| formula | space group | case | method | result |
|---|---|---|---|---|
| Mn2FeRuO6 | R3 | - | r2SCAN+U | ρ_calc 5.62 g/cm³; decomposition energy ΔE_d (compound minus competing phases) 25 meV/atom |
| HfFe3Ag2As4 | Pm | - | r2SCAN+rVV10 | volume per atom 17 A^3/atom |
| B₂Fe₅W | I4/mcm, #140 | (110) slab | r²SCAN | surface energy 2.2 J/m2 |
| B₃CsF₁₂Mg | R3c, #161 | - | G0W0@r2SCAN | calculated E_g,dir − E_g (G0W0, no excitonic effects) 0.00 eV |